Computed values

We ran DFT (r2SCAN) on a pair made of an oxygen self-interstitial and an oxygen self-interstitial in polar orthorhombic hafnium(IV) oxide in Pca21 (charge -4, at a 3-fold site of O, C1 symmetry, local vibrational mode: the only one found about its light atoms) (remark: may lie within the host's longitudinal optical band) and found that its fractional contribution to the mode kinetic energy from an O atom in the neighbourhood of the defect is 0.25, its fractional contribution to the mode's kinetic energy from the defect oxygen atom whose nearest hafnium neighbour is further away is 0.20, its mode kinetic energy fraction on O at 2.33 Å from the defect's O is 0.16, its mode kinetic energy fraction on O at 2.52 Å from the defect's O is 0.04, its mode kinetic energy fraction on O at 2.55 Å from the defect's O is 0.04 and its fraction of the mode's kinetic energy on the defect O atom that is closer to its nearest Hf is 0.03. When the band of the bend of OH bonded to Si (mixed with the Si-O stretch of OH bonded to Si; 2 modes per cell) at the reacting site before the step O-SiMe3* + InMe3 → O-InMe2* + SiMe4 (earlier: SiMe3(NMe2) binds at O-H and loses NMe2 as HNMe2) on OH-terminated α-cristobalite SiO2(101) with 4.9 single Si-OH groups per nm² (simulation cell of 1.6 nm²) is calculated with r²SCAN+rVV10, the share of the assigned vibration in the band is 43 %.